pristine cubic TaN(100), distorted, reaction Ru(chd)(CO)3 → RuC9H8O3* (in which its C bonds to the surface's N; Ru(chd)(CO)3 = tricarbonyl(1,3-cyclohexadiene)ruthenium), simulation cell cross-section 1.54 nm²; r²SCAN+rVV10 (remark: a structure isn't fully relaxed; the ideal slab's distortion is peculiar to this cell); q_B(reacting N, TS) from Bader charge analysis: -1.35 e
a-Si₃N₄ slab terminated by NH₂ (4.3 nm⁻²) and NH (4.3 nm⁻²), reaction N-H* + Ru(EtCp)2 → N-Ru(EtCp)* + EtCpH (Ru(EtCp)2 = bis(ethylcyclopentadienyl)ruthenium) at a full inhibitor layer of pinacolborane (bound by HBpin + H* → BC6H12O2* + H2; 1.7 per nm²), simulation cell cross-section 1.16 nm²; r²SCAN+rVV10 (remark: one patch of a glass that a learned potential made; the slab has a lower form); q_B(reacting N, TS) from Bader charge analysis: -1.61 e; q_B(reacting H, TS) from Bader charge analysis: 0.28 e; q_B(reacting Ru, TS) from Bader charge analysis: 0.77 e; q_B(reacting C, TS) from Bader charge analysis: -0.14 e
clean TiN(100), reaction [C2H6N]* + Mo(CO)6 → [C2H6N]Mo(CO)5* + CO at a full inhibitor layer of bis(dimethylamino)dimethylsilane (bound by SiMe2(NMe2)2 → SiC4H12N* + C2H6N*; 1.1 per nm²), simulation cell cross-section 1.78 nm²; r²SCAN+rVV10 (remark: an unconfirmed saddle); q_B(reacting N, TS) from Bader charge analysis: -1.11 e; q_B(reacting Mo, TS) from Bader charge analysis: 1.44 e; q_B(reacting C, TS) from Bader charge analysis: 0.77 e
amorphous SiO2 with 4.1 OH per nm², reaction [C4H12NSi]* + CoCp(CO)2 → [C4H12NSi]Co(C5H5)(CO)* + CO (CoCp(CO)2 = dicarbonyl(cyclopentadienyl)cobalt) at a full inhibitor layer of bis(dimethylamino)dimethylsilane (bound by SiMe2(NMe2)2 + H* → SiC4H12N* + C2H7N; 2.1 per nm²), 1.45 nm² cell; r²SCAN+rVV10 (remark: one patch of a glass that a learned potential made; the slab has a lower form); q_B(reacting N, TS) from Bader charge analysis: -1.42 e; q_B(reacting Co, TS) from Bader charge analysis: 0.78 e; q_B(reacting C, TS) from Bader charge analysis: 0.97 e
amorphous Si₂N₂O (1.7 NH₂/nm², 3.4 OH/nm², 3.4 NH/nm²), reaction N-H* + Ru(PhEt)(Et-chd) → N-Ru(PhEt)(Et-chd·H)* (Ru(PhEt)(Et-chd) = (1-ethyl-1,4-cyclohexadiene)(ethylbenzene)ruthenium), simulation cell cross-section 1.18 nm²; r²SCAN+rVV10 (remark: one patch of a glass that a learned potential made; the slab has a lower form); q_B(reacting N, TS) from Bader charge analysis: -2.26 e; q_B(reacting H, TS) from Bader charge analysis: 0.07 e; q_B(reacting Ru, TS) from Bader charge analysis: 0.81 e; q_B(reacting C, TS) from Bader charge analysis: -0.06 e
pristine amorphous HfO₂, reaction [C6H7N]* + HfCl4 → [C6H7N]·HfCl4* at a full inhibitor layer of aniline (bound by aniline → C6H6N* + H*; 1.7 per nm²), simulation cell cross-section 1.19 nm²; r²SCAN+rVV10 (remark: an unconfirmed saddle; one patch of a glass that a learned potential made); q_B(reacting N, TS) from Bader charge analysis: -1.20 e
clean tungsten (110) surface, reaction [C5H4N]* + Mo(cht)(CO)3 → [C5H4N]Mo(cht)(CO)2* + CO (Mo(cht)(CO)3 = tricarbonyl(cycloheptatriene)molybdenum) at a full inhibitor layer of pyridine (bound by pyridine → C5H4N* + ½ H2; 4.7 per nm²), simulation cell cross-section 1.48 nm²; r²SCAN+rVV10 (remark: a spectator ligand has slipped on or left its metal; an unconfirmed saddle); q_B(reacting N, TS) from Bader charge analysis: -1.14 e; q_B(reacting Mo, TS) from Bader charge analysis: 1.31 e; q_B(reacting C, TS) from Bader charge analysis: 1.15 e
clean copper (111) surface, reaction [C3H2N2]H* + HfCl4 → [C3H2N2]HfCl3* + HCl at a full inhibitor layer of imidazole (bound by imidazole → C3H3N2* + ½ H2; 6.1 per nm²), less one molecule per cell,, simulation cell cross-section 1.48 nm²; r²SCAN+rVV10; q_B(reacting N, TS) from Bader charge analysis: -1.33 e; q_B(reacting H, TS) from Bader charge analysis: 0.41 e; q_B(reacting Hf, TS) from Bader charge analysis: 2.45 e; q_B(reacting Cl, TS) from Bader charge analysis: -0.46 e